melt-quenched amorphous InGaZnO4 (quench rate 270 K/ps), Zn atom (bonded to 4 O at 1.98 to 2.01 Å), sample 7, generated by quenching, no defect introduced; r²SCAN (remark: such values missed their lab check; a learned potential made the glass); quadrupole coupling C_Q of ⁶⁷Zn: -4.7 MHz; field-gradient asymmetry η: 0.23